Crystal	Case	Functional	Remark	Result
PH₃ adsorbed on the Si-terminated Mo₅Si₃(110) surface	-	detailed balance with unit sticking on RPBE//rev-vdW-DF2	the same calculation in rev-vdW-DF2 missed its lab check on binding energies	log10 of the desorption rate constant in s⁻¹ (200 °C) 8.9; log10 of the desorption rate constant in s⁻¹ (300 °C) 10.2; log10 of the desorption rate constant in s⁻¹ (400 °C) 11.1
reaction Al(N(CH3)2)(dmap)* → Al(dmap)* + N(CH3)2* on Al-terminated NiAl(100)	dmap: 1-dimethylamino-2-propoxide	harmonic transition-state theory on r2SCAN+rVV10//rev-vdW-DF2	the same calculation in rev-vdW-DF2 missed its lab check on barriers	log10 of the forward rate constant in s⁻¹ (200 °C) 5.1; log10 of the forward rate constant in s⁻¹ (300 °C) 6.6; log10 of the forward rate constant in s⁻¹ (400 °C) 7.7; log10 of the backward rate constant in s⁻¹ (300 °C, per site at unit coverages) 4.7
beryllium and titanium co-doped zinc blende AlN, 16.7 at.% Be and 16.7 at.% Ti on the cation sublattice	fully relaxed, single Al₃₂Be₈Ti₈N₄₈ SQS	LDA	the same calculation in HSE06 missed its lab check	computed band gap (counting any defect levels) 2.2 eV
Hf on In's site near the interface of amorphous HfO2 on amorphous In2O3	3.0 Å into the amorphous In2O3 from interface 1, at a site bonded to 6 O	TASK	one site in one model; one charge is only metastable; the glass itself may hold the carrier	transition level above valence band of amorphous In2O3 (+2/+1) -0.50 eV
a Si vacancy with added 2 H near the interface of pseudomorphic Si0.75Ge0.25 on Si(001)	3.4 Å into the Si from interface 1	r2SCAN	one site in one model; not checked against measurements	binding energy (positive if bound) relative to 2 free H atoms (charge +1 before and after) 6.00 eV; binding energy (positive if bound) relative to 2 free H atoms (charge -1 before and after) 6.05 eV; binding energy (positive if bound) relative to 2 free H atoms (charge -2 before and after) 5.69 eV; binding energy (positive if bound) relative to 2 free H atoms (Fermi level at mid-gap of Si0.75Ge0.25) 6.16 eV; binding energy (positive if bound) relative to 2 free H atoms (Fermi level at the CBM of Si0.75Ge0.25) 5.88 eV
interstitial H in amorphous In-Ga-Zn oxide (In:Ga:Zn = 4:1:1)	mean over samples	HSE06 (relaxed in HSE06) + transition-state theory with r2SCAN prefactors	a learned potential made the glass; the activation energy is too high, to judge by measurements	log10 of the defect's diffusivity in cm²/s (charge +1, at 100 °C) -18.7; log10 of the defect's diffusivity in cm²/s (charge +1, at 200 °C) -15.0; log10 of the defect's diffusivity in cm²/s (charge +1, at 300 °C) -12.6; log10 of the defect's diffusivity in cm²/s (charge +1, at 400 °C) -10.9
the gas-phase reaction [BMe2(OAc)]2 → 2 BMe2(OAc)	-	a collision-limit estimate on PBE0-D3(BJ)	not checked against measurements; at the collision or kT/h limit	log10 of an upper bound on the high-pressure rate constant in s⁻¹ (200 °C) 13.0
reduced-density amorphous InGaZnO₄ (ρ = 4.75 g cm⁻³)	O atom (neighbours Zn at 1.91 Å (which has 4 O), Ga at 1.92 Å (4 O), In at 2.11 Å (3 O); 2.08 Å from the defect) at an O vacancy with one H 4.1 Å away (charge 0; as H on metal; the missing O was bonded to 1 In and 2 Ga; the metals nearest to the vacant site are In at 1.7 Å, Ga at 2.3 Å, Zn at 2.3 Å, Zn at 3.8 Å and Ga at 3.8 Å)	r2SCAN	a learned potential made the glass; this form is never the stable one in HSE06	net s spin on the atom (in its PAW sphere) 0.009 electrons; net p spin on the atom (in its PAW sphere) 0.072 electrons
single Bi adatom on β-Si3N4(10-10) with 4.5 NH2 and 4.5 NH per nm²	non-reacted adsorption configuration	HSE06+D3(BJ)//r2SCAN+rVV10	the same calculation in r2SCAN+rVV10 missed its lab check	binding energy against the free atom (positive if bound) 0.50 eV
α-Ga2O3 (R-3c) with Hf on 3.12% of the Ga sites (1.3×10²¹ cm⁻³)	periodic array of neutral dopants, at the undoped r2SCAN lattice, no spin-orbit coupling	LAK on r2SCAN geometries	the same calculation in HSE06 missed its lab check	optical effective mass along c (undoped host with as many electrons in rigid bands) 0.455 m_e; optical effective mass perpendicular to c (undoped host with as many electrons in rigid bands) 0.430 m_e
t-Hf₀.₇₅Zr₀.₂₅O₂:Y (P42/nmc) with 12.5% Y on the cation sublattice and 3.12% charge-compensating V_O on the O sublattice	fully relaxed, single Hf₂₁Zr₇Y₄O₆₂ SQS	r2SCAN+rVV10	this method missed its lab check	energy relative to the polar Pca21 phase -5.6 meV per formula unit
amorphous oxide of In and Ga in the atomic ratio 3:1	O atom (bonded to 3 In; 3.06 Å from the defect) at an O vacancy (charge 0; the missing O was bonded to 2 In and 2 Ga; nearest metals Ga at 1.5 Å, Ga at 1.7 Å, In at 2.5 Å, In at 2.7 Å and In at 3.6 Å)	HSE06 on r2SCAN geometries	such values missed their lab check; a learned potential made the glass	quadrupole coupling C_Q of ¹⁷O 4.73 MHz